According to detailed balance with unit sticking on optB88-vdW//rev-vdW-DF2, adsorbed AlCl on Mo(321) (remark: the same calculation in rev-vdW-DF2 missed its lab check on binding energies) has a desorption rate constant at 200 °C, log10(k/s⁻¹) of -20.1, a desorption rate constant at 300 °C, log10(k/s⁻¹) of -13.8 and a desorption rate constant at 400 °C, log10(k/s⁻¹) of -9.4.